Computed values

solid Cr(C10H15N)(CO)3 (C10H15N has SMILES CC(c1ccccc1)N(C)C) (molecular P212121 phase with a 4-formula-unit primitive cell) was studied in r2SCAN+rVV10//rev-vdW-DF2 (remark: the same calculation in rev-vdW-DF2 missed its lab check on differences between like compounds; melting and decomposition are ignored), where its log₁₀(P_sat/Pa) at 25 °C equals -3.7, its log₁₀(P_sat/Pa) at 75 °C equals -0.8, its log₁₀(P_sat/Pa) at 125 °C equals 1.4, its log₁₀(P_sat/Pa) at 175 °C equals 3.1 and its equilibrium sublimation temperature at p = 1 Torr equals 418 K.
solid Sn2(OiPr)2Cl2 (molecular solid crystallizing in P21/c, primitive cell containing 2 formula units) was studied in rev-vdW-DF2 (remark: this method missed its lab check on differences between like compounds; melting and decomposition are ignored; this method overstates metal-organics' vapor pressures, on average over tenfold; the molecule's bonding changes as it leaves the crystal; this functional's sublimation energies depend on the pseudopotentials), where its log₁₀(P_sat/Pa) at 125 °C equals 0.3.